Calculated properties

formula	space group	system	theory	remark	density of states within about 0.2 eV of the Fermi energy [states/eV per atom]
C3Hf2Zr2	P-1	(001) surface, thickness t = 11.2 Å	HSE06	-	0.493
Nb2Se	P4/nmm	atomically thin sheet, 2 monolayers	r2SCAN+D3(BJ)	-	0.586
Ga2In2La3	C2/m	-	PBEsol	-	0.809
Ti5Sb3	-	(101) film, about 7 Å thick, with Hf for the outermost Ti	LDA	-	1.076
Cu4PdZn5	P4/mmm	-	r2SCAN+D3(BJ)	-	0.278
Cu2InZr	-	(110)-cut slab, thickness ≈ 9 Å, Au substituted for the outermost Cu	LDA	-	0.591
LaRu	P63/mmc	(11-20) surface, thickness t = 9.7 Å	SOGGA	doubtful	0.690
Au2Mg4Pd	R-3m	(0001) surface, thickness t = 7.3 Å	PBEsol	doubtful	0.410